compound; symmetry; functional; remark; maximum local magnetic moment [Bohr magnetons]; saturation magnetic polarisation J_s [T]; magnitude of the spin polarisation P at the Fermi energy [%]; FM stabilisation energy against the most favourable competing order [meV per magnetic atom]
La4PdSi3; #25; r2SCAN; the magnetic order is undecided; 0.15; 0.00; 33; 1